Computed values

Task: estimate the GGA-PBEsol result for Cl substituting for Co at the coincidence interface of Si-terminated CoSi2(111) with Ti(0001) (one solute atom per 0.86 nm², matched at 7:12 surface cells, rotated by 10.9°, Ti strained by -2.2% and -2.2%) (remark: not checked against measurements; an idealized interface, with no sites tried inside the Ti; the partner has distorted; a lower, rearranged form isn't counted; may depend strongly on the coverage; the interface was relaxed in a higher electronic state).
Answer: segregation energy from a substitutional site in bulk CoSi2 (negative if bound) (most stable site) -0.64 eV

Q: What does harmonic transition-state theory on r²SCAN+rVV10//rev-vdW-DF2 give for *CH3CH2I → *C2H5 + *I on CH3*-precovered Ru(0001), 5.9 CH3* nm⁻² (periodic surface cell of 1.02 square nanometres) (remark: the same calculation in rev-vdW-DF2 missed its lab check on clean surfaces' barriers)?
A: The log10 of the forward rate constant in s⁻¹ (200 °C) is 13.0, the log10 of the forward rate constant in s⁻¹ (300 °C) is 13.1, the log10 of the forward rate constant in s⁻¹ (400 °C) is 13.1 and the log10 of the backward rate constant in s⁻¹ (300 °C, per site at unit coverages) is -1.7.

Task: estimate the LAK on r²SCAN geometries result for an O atom (neighbours Ga at 1.86 Å (which has 4 O), Ga at 1.89 Å (4 O), Ga at 1.98 Å (3 O); 3.29 Å from the defect) at an O vacancy (charge 0; the missing O was bonded to 2 In, 1 Ga and 1 Zn; nearest metals In at 1.7 Å, Ga at 1.8 Å, In at 2.7 Å, Zn at 2.7 Å and Ga at 3.6 Å) in amorphous oxide with a metal composition of In:Ga:Zn = 3:1:2 (remark: such values missed their lab check; a learned potential made the glass).
Answer: quadrupole coupling C_Q of ¹⁷O 4.46 MHz and field-gradient asymmetry η 0.49

Q: What does RPBE on rescaled r²SCAN geometries give for a free-standing 0.64 nm diameter [100] nanowire of Ni2Si (space group Pnma) (15 atoms per repeat, as Ni10Si5) (remark: not checked against measurements; partly reconstructed from the ideal cut)?
A: The excess energy over the bulk crystal (0 K) is 0.865 eV/atom and the excess energy per nominal surface area (0 K) is 2.01 J/m².

Task: estimate the rev-vdW-DF2//r²SCAN+rVV10 result for the reaction Ag* + Cl* + HCOOH(g) → Ag(HCOO)* + HCl(g) at a top Ag atom (originally bonded to 4 Cl) on AgCl(100) facet (in-plane supercell area: 1.81 nm2) (remark: not checked against measurements; the whole slab distorted, so it may not be the real surface).
Answer: reaction energy of the ligand's uptake 0.72 eV

Task: estimate the r2SCAN meta-GGA result for a Zn atom (bonded to 4 O at 1.92 to 1.99 Å) (the lower in coupling of 2 such) in In-Zn-O in the amorphous phase (In:Zn at. ratio 1:3) (pristine, quenched model 6) (remark: such values missed their lab check; a learned potential made the glass; the sign means little, as η is near 1).
Answer: quadrupole coupling C_Q of ⁶⁷Zn -9.0 MHz and field-gradient asymmetry η 0.99

Q: What does PBEsol with a finer k-mesh on r²SCAN+rVV10 geometries give for a metal-ferroelectric-metal stack of (001)-oriented P4mm PbZr0.5Ti0.5O3 and Ag(001) electrodes at zero bias (16 cation planes thick, ending in (Zr,Ti)O2 below and PbO above, ordered alloy, fcc Ag strained to fit the film, single domain, at the top electrode) (remark: the same calculation in r2SCAN+rVV10 missed its lab check; sensitive to the k-mesh; an interface reacted; a band edge may be pinned at the Fermi level; includes any change in the interface's bonding)?
A: The change in the electron barrier on polarization switching (pointing away from the electrode minus toward it) is 0.31 eV.

Q: What does PBEsol on rescaled r²SCAN geometries give for a freestanding [110]-oriented nanowire, 1.35 nm in diameter, of cobalt monosilicide (space group P2_13) (84-atom Co42Si42 repeat unit) (remark: this method missed its lab check on elements' work functions)?
A: The work function is 4.68 eV.

Q: What does HSE06 hybrid DFT give for F at an interstitial site next to a substitutional Te dopant in silicon (charge 0, spin 1/2, about C3v symmetry, nucleus: F with 1 Si at 1.72 Å, part of the defect, 6.02 Å from the atom with the most spin) (remark: the cell is far too small for this state; sensitive to the k-mesh)?
A: The net spin on the atom (in its Voronoi cell) is 0.002 electrons and the net p spin on the atom (in its PAW sphere) is 0.001 electrons.

Q: What does ωB97M-V//r²SCAN+rVV10 give for the reaction HfH* + F* + SiH4(g) → HfH2* + SiH3F(g) at the added Hf atom (originally bonded to 6 F) on HfF4(100) carrying one additional HfF4 formula unit (in-plane supercell area: 1.52 nm2) (remark: not checked against measurements)?
A: The reaction energy of the ligand's uptake is 0.98 eV.

Q: What does ωB97M-V/C-PCM//B3LYP-D4 give for the aqueous-phase oxidation of In(OH)2(H2O)-SbH2 (a model cluster for InSb) with H2O2 at the In-Sb bond (stepwise oxidation mechanism, 3 additional explicit waters, etchant concentration 1 mol/L) (remark: this method missed its lab check; the change with temperature is unreliable; probably too high, as this functional overestimates saddles with a long O-O bond; the metal has fewer neighbors than in many solids, so may react far more easily than its film; the metal may hold too few waters; ωB97M-V's barriers on metals are below measured ones)?
A: The log10 of the Eyring rate per bond in s⁻¹ (80 °C, 1 mol/L of etchant) is -2.6.

Task: estimate the HSE06 hybrid DFT result for S on C's site next to a vacancy of C in 4H-SiC (space group P63mc) (on the hexagonal site of C and the hexagonal site of C, net spin 1 μB at charge +1 and 0 μB at charge 0) (remark: such barriers missed their lab check, and real ones can be far lower).
Answer: classical capture barrier from the configuration-coordinate curves (electron capture at charge +1) 0.58 eV, Marcus capture barrier (electron capture at charge +1) 0.43 eV, classical capture barrier from the configuration-coordinate curves (hole capture at charge 0) 1.44 eV and Marcus capture barrier (hole capture at charge 0) 0.61 eV

Q: What does r²SCAN+rVV10 give for a short-circuited W(110)/wurtzite Ga0.67Sc0.33N(0001)/W(110) capacitor (8 cation planes thick, ordered alloy with zigzag chains of the minority cation, bcc W strained to the film, single domain) (remark: this method missed its lab check; an interface reacted; includes any change in the interface's bonding)?
A: The change in the electron barrier on polarization switching (pointing away from the electrode minus toward it) is -0.68 eV and the effective screening length is -0.025 Å.

Task: estimate the DD-PBE0 on r²SCAN geometries result for an extra Ti atom in organosilicate glass (SiCOH) with one methyl group to each Si (mean over cells' lowest sites) (remark: not checked against measurements; the glass is a bond-switching model; this method may prefer other sites).
Answer: transition level above valence band (+1/0) 5.94 eV

Task: estimate the rev-vdW-DF2 result for CHCHCC* on Ir(100).
Answer: net Bader charge on the adsorbate -0.66 e, work function change on adsorption (one adsorbate per 1.19 nm²) -0.45 eV and highest harmonic wavenumber of the adsorbate 3022 cm-1

Q: What does r²SCAN+rVV10 on rescaled r²SCAN geometries give for F trapped at a vacancy of B in NbB2 (space group P6/mmm) (F next to 1 B) (remark: not checked against measurements; the real crystal is probably full of vacancies, unlike this ideal one)?
A: The binding energy of interstitial F to the vacancy (positive if they attract, without zero-point energy) is 2.23 eV and the binding energy of interstitial F to the vacancy (positive if they attract, with zero-point energy from r2SCAN) is 2.24 eV.

Task: estimate the r²SCAN with half a core hole result for an O atom (neighbours Ga at 1.84 Å (which has 4 O), Ga at 2.05 Å (5 O), In at 2.21 Å (6 O), In at 2.43 Å (6 O); 2.68 Å from the defect) at an O vacancy (charge 0; the missing O was bonded to 1 In and 2 Ga; nearest metals Ga at 1.5 Å, In at 2.1 Å, Ga at 2.1 Å, In at 3.0 Å and In at 3.5 Å) in amorphous In-Ga oxide (In:Ga = 2:1) (1 eV broadening, energy scale calibrated to ZnO's measured peak) (remark: such values missed their lab check; a learned potential made the glass).
Answer: onset of the O K-edge absorption (where the cross-section reaches 0.25 Mb) 532.14 eV, centroid of the O K-edge absorption (over 528 to 548 eV) 538.58 eV, peak energy of the O K-edge absorption (1st of 2 peaks) 534.6 eV and peak energy of the O K-edge absorption (2nd of 2 peaks) 540.8 eV

Q: What does ωB97M-V//ωB97X-D3(BJ) give for the gas-phase ligand exchange WH2Cp2 + BCl3 → WHCp2Cl + BHCl2?
A: The Eckart tunneling factor at the highest transition state (100 °C) is 1.1, the Eckart tunneling factor at the highest transition state (200 °C) is 1, the Eckart tunneling factor at the highest transition state (300 °C) is 1 and the Eckart tunneling factor at the highest transition state (400 °C) is 1.

Task: estimate the r²SCAN on HSE06 geometries result for an In-vacancy complex in germanium (at the measured lattice, charge 0, spin 1/2, about C2h symmetry, nucleus: Ge with 4 Ge at 2.45 to 2.49 Å, 2.49 Å from the atom with the most spin, mean of 2 alike) (remark: probably depends on the cell's size; sensitive to the k-mesh; rough, as it's sensitive to the k-mesh; the isotropic part lacks core polarization).
Answer: isotropic ⁷³Ge hyperfine coupling a -8.23 MHz and axial ⁷³Ge hyperfine coupling b (A∥ = a + 2b) -0.22 MHz

Q: What does r2SCAN meta-GGA give for CuI (space group F-43m) (in shear on (111) along [11-2], other stresses relaxed)?
A: The volume change (at 1.4% shear strain) is 0.0 %, the volume change (at 3.5% shear strain) is 0.0 %, the volume change (at 7% shear strain) is -0.1 %, the volume change (at 10.5% shear strain) is -0.2 %, the volume change (at 14% shear strain) is -0.4 % and the volume change (at 17.5% shear strain) is -0.7 %.

Q: What does DD-PBE0 on HSE06 geometries give for W at an interstitial site in gallium nitride (charge +2, spin 1, about Cs symmetry, nucleus: Ga with 4 N at 1.90 to 2.00 Å, 2.84 Å from the atom with the most spin, mean of 2 alike) (remark: the isotropic part lacks core polarization)?
A: The isotropic ⁶⁹Ga hyperfine coupling a is 33.1 MHz and the axial ⁶⁹Ga hyperfine coupling b (A∥ = a + 2b) is 2.00 MHz.

Q: What does HSE06 hybrid DFT give for a Zn-on-Al substitution next to a Ca-on-Al substitution in aluminum nitride (lowest formation energy configuration for each q) (remark: the spin is unsure; not checked against measurements)?
A: The transition level above valence band (+1/0) is 0.41 eV, the pressure coefficient of the transition level's height above the valence band (+1/0) is -2 meV/GPa and the pressure coefficient of the transition level's depth below the conduction band (+1/0) is 45 meV/GPa.

Q: What does HSE06 on r²SCAN geometries give for a Ga atom (bonded to 4 O at 1.80 to 1.99 Å) in Ga-Zn-O in the amorphous phase (Ga:Zn at. ratio 2:1) (pristine, quenched model 4) (remark: such values missed their lab check; a learned potential made the glass)?
A: The quadrupole coupling C_Q of ⁷¹Ga is 28.7 MHz.

Task: estimate the r2SCAN meta-GGA result for an O atom (bonded to 1 In and 2 Zn; 3.53 Å from the defect) at interstitial H (charge -1; as a hydroxyl; nearest metals Zn at 2.5 Å, Zn at 2.6 Å, Ga at 2.6 Å, Zn at 2.7 Å and Zn at 3.0 Å) in amorphous In-Ga-Zn oxide (In:Ga:Zn = 5:1:6) (remark: not checked against measurements; a learned potential made the glass; it may ionize in a larger cell; metals trap two of the electrons, and in HSE06 such forms are almost never as stable as charge +1; includes a lasting rearrangement of the glass; without the cell's charged background, about 0.2 eV higher per unit of positive charge; with the core hole its sign may differ).
Answer: initial-state O 1s binding-energy shift (relative to its element's mean in the defect-free film) -0.45 eV and initial-state O 1s binding-energy shift (relative to the same atom without the defect) 0.09 eV